Calculated properties

Al3GaNAs3 (Cm)
functional: PBEsol
remark: doubtful: it includes the strain energy of another functional's geometry
mixing energy relative to Ga4NAs3 and Al4NAs3 in the I-42m structure: -2.466 meV per atom